MgZn7Se8 (F-43m), Gd on Mg's site, an ordered alloy by HSE06 hybrid DFT => nearest-neighbor Gd-Se distance (charge state +1) 2.70 Å, Gd off-site displacement, q = +1 0.05 Å